When the [011]-oriented step edge on the (100) face of Pt (Fm-3m) (unreconstructed, one layer high) is calculated with LDA on rescaled PBEsol geometries (remark: the same calculation in r2SCAN+rVV10 missed its lab check; not converged with the slab's thickness or the k-mesh), the line energy of an isolated step (extrapolated from terraces 4.2 to 15.2 Å wide) is 11.5 meV/Å.